We ran PBE0-D3(BJ) on r2SCAN+rVV10 geometries on one N2 molecule in MgAl2O4 (amorphous) (at one cell's bottleneck, in a ring of 3 Al, 2 Mg and 5 O atoms, centred 1.63 Å from the nearest atom of the undisturbed glass, closest contact N to O 2.28 Å) (remark: not checked against measurements; a learned potential made the glass; bonds of the glass change; a lower path may be missing; the gas is partly an ion, which semilocal DFT favours) and found that its diffusion energy barrier ΔE_diff (top of the easiest pathway through the glass, with the lowest-energy site as zero) is 2.77 eV.